Within DFT-r2SCAN, MgCd6S7 [R3m] (+1.5% biaxial strain in the (0001) plane) is found to have a mh* (harmonic average over directions) of 0.458 m₀, an energy difference ΔE with respect to the unstrained lattice of 3.027 meV atom⁻¹ and an average in-plane stress (tensile positive) of 1.425 GPa.
Within HSE06+D3, N₂O (nitrous oxide) [Pnma, No. 62] (pressurized to 6 GPa) (remark: doubtful) is found to have a mh* (harmonic average over directions) of 2.813 m₀.
Mg2SO4 [P2/c] was studied in rev-vdW-DF2, where its mh* (harmonic average over directions) equals 0.534 m₀.
Mg₂Al₂Se₃Te₂ [P3̄m1, No. 164] was studied in r2SCAN+D3(BJ), where its mh* (harmonic average over directions) equals 0.700 m₀.